First-principles data

* Pb3CdZr5 (P63/mcm), r2SCAN structure: PBEsol + Boltzmann transport with a constant mean free path (remark: the same calculation in r2SCAN missed its lab check; so anisotropic that a polycrystal's value can lie far from the mean) Hall carrier concentration nH at 295 K (from the magnitude of the mean RH) 2.06 ×10²² cm⁻³, Hall-effect mobility at 295 K per nm of carrier mean free path 1.34 cm² V⁻¹ s⁻¹
* K (potassium) (Fm-3m), r2SCAN structure: r2SCAN + Boltzmann transport with a constant mean free path (remark: this method missed its lab check) Hall carrier concentration nH at 295 K (from the magnitude of the mean RH) 1.30 ×10²² cm⁻³, Hall-effect mobility at 295 K per nm of carrier mean free path 2.09 cm² V⁻¹ s⁻¹
* PtPb4 (P4/nbm), r2SCAN structure: r2SCAN + spin-orbit coupling + Boltzmann transport with a constant mean free path (remark: the same calculation in r2SCAN missed its lab check; the mean Hall coefficient's sign depends on the scattering that is assumed) Hall carrier concentration nH at 295 K (from the magnitude of the mean RH) 1.40 ×10²² cm⁻³, Hall-effect mobility at 295 K per nm of carrier mean free path 2.12 cm² V⁻¹ s⁻¹
* PbPd2La2 (P4/mbm), r2SCAN structure: r2SCAN + spin-orbit coupling + Boltzmann transport with a constant mean free path (remark: the same calculation in r2SCAN missed its lab check; the mean Hall coefficient's sign depends on the scattering that is assumed) Hall carrier concentration nH at 295 K (from the magnitude of the mean RH) 22.1 ×10²² cm⁻³, Hall-effect mobility at 295 K per nm of carrier mean free path 0.131 cm² V⁻¹ s⁻¹